Crystal & Symmetry & Functional & Electron effective mass [m0] \\
\hline
Sc$_3$YIn$_2$Ga$_3$N$_9$ & P31m & GGA-PBEsol & 0.56 \\
Y$_4$Ga$_3$BN$_8$ & Pm & GGA-PBEsol & 0.27 \\